Simulation summary

| Formula | Space group | System | Functional | Remark | Result |
|---|---|---|---|---|---|
| WSeTe | - | two-dimensional structure, biaxial in-plane strain ε = +1.2% | r2SCAN meta-GGA | without LO-TO splitting | highest Γ-point phonon frequency 278 cm^-1 |
| monoclinic ordered CuIn$_{0.5}$Ga$_{0.5}$O$_{2}$ | C2/m, #12 | 5 GPa | DFT (PBEsol) | - | average volume per atom 12 Å^3/atom |